## antipolar Pbca phase of ZrO2 with Sc substituted on 12.5% of the cation sites and 3.12% of the O sites vacant for charge compensation, Zr28Sc4O62 SQS supercell, one configuration, matched to the polar phase's (111) plane at 0% biaxial strain, own lowest-energy orientation
r²SCAN+rVV10 results
effective coordination number of Sc: 6.4
mean bond length of Sc: 2.140 Å
effective coordination number of Zr: 6.6
mean bond length of Zr: 2.141 Å
effective coordination number of O: 3.4
mean bond length of O: 2.141 Å